DFT results

Q: What does rev-vdW-DF2//r2SCAN+rVV10 give for Pt(MeCp)Me3 adsorbed on AlN(0001), with NH2 on three in four of the top Al atoms and NH3 on the rest (coverage 1.00 per nm², intact) (remark: not checked against measurements; the slab has an unscreened polarization field)?
A: The ΔE_ads (negative means binding) is -0.53 eV.

Q: What does HSE06-D3//r2SCAN+rVV10 give for aniline adsorbed on hydroxylated monoclinic HfO2(-111), with 2.3 terminal OH, 2.3 bridging OH and 2.3 H2O per nm² (0.76 intact molecules per nm²) (remark: not checked against measurements)?
A: The ΔE_ads (negative means binding) is -1.39 eV.